{"compound": "Co3Ni4Ag", "space_group": "P2/m", "method": "revTPSS", "electronic density of states near the Fermi level (within about 0.2 eV) [states/eV per atom]": 1.206, "spin polarisation of the electronic states near the Fermi level [%]": -74.71, "maximum local spin moment [μ_B]": 1.825}
{"compound": "Tc2Al", "space_group": "I4/mmm", "method": "PBEsol", "electronic density of states near the Fermi level (within about 0.2 eV) [states/eV per atom]": 0.537, "average band velocity magnitude at E_F [10⁵ m/s]": 4.373, "directionally averaged bare plasma frequency [eV]": 4.932, "intraband plasma frequency ω_p (E ∥ ab) [eV]": 5.208, "Drude ħω_p (c-axis component) [eV]": 4.330, "direction-averaged resistivity scaling figure of merit (ρ_0λ) [10⁻¹⁶ Ω m²]": 10.54}
{"compound": "ZrTiS4", "space_group": "I-4m2", "system": "(110)-plane biaxial strain: +2%, cell clamped out of plane", "method": "PBEsol", "remark": "doubtful", "electronic density of states near the Fermi level (within about 0.2 eV) [states/eV per atom]": 0.085}
{"compound": "rhombohedral antimony", "method": "PBE", "remark": "doubtful", "electronic density of states near the Fermi level (within about 0.2 eV) [states/eV per atom]": 0.086}
{"compound": "CrMnP2", "space_group": "P-3m1", "method": "revPBE", "electronic density of states near the Fermi level (within about 0.2 eV) [states/eV per atom]": 0.609, "average band velocity magnitude at E_F [10⁵ m/s]": 2.891, "spin polarisation of the electronic states near the Fermi level [%]": -7.09, "maximum local spin moment [μ_B]": 1.609}
{"compound": "WN (tungsten mononitride)", "space_group": "P63mc", "method": "LDA (VWN)", "electronic density of states near the Fermi level (within about 0.2 eV) [states/eV per atom]": 0.698, "average band velocity magnitude at E_F [10⁵ m/s]": 3.584}
{"compound": "antiperovskite MgCo3C", "space_group": "Pm-3m", "method": "PBE", "electronic density of states near the Fermi level (within about 0.2 eV) [states/eV per atom]": 0.660, "spin polarisation of the electronic states near the Fermi level [%]": -54.79, "maximum local spin moment [μ_B]": 0.386}
{"compound": "HfTi3N4", "space_group": "Cmmm", "method": "r²SCAN", "electronic density of states near the Fermi level (within about 0.2 eV) [states/eV per atom]": 0.408}
{"compound": "TiCoCuAl", "space_group": "P4mm", "method": "PW91", "electronic density of states near the Fermi level (within about 0.2 eV) [states/eV per atom]": 0.707, "average band velocity magnitude at E_F [10⁵ m/s]": 2.985}
{"compound": "delta2-molybdenum mononitride", "system": "pressurized to 7.5 GPa", "method": "optB86b-vdW", "electronic density of states near the Fermi level (within about 0.2 eV) [states/eV per atom]": 0.467, "average band velocity magnitude at E_F [10⁵ m/s]": 6.955}
{"compound": "KInCu2O4", "space_group": "Amm2", "method": "LDA", "remark": "doubtful: the cells may be in different spin or electronic states, so their differences needn't come from the stated change", "electronic density of states near the Fermi level (within about 0.2 eV) [states/eV per atom]": 0.321}
{"compound": "Ti2WSi2Ge4", "space_group": "C2", "system": "uniaxial [010] strain of +2.4%", "method": "r²SCAN", "electronic density of states near the Fermi level (within about 0.2 eV) [states/eV per atom]": 0.288, "E_strain [meV/atom]": 6.943, "axial stress under uniaxial loading (tensile positive) [GPa]": 6.110}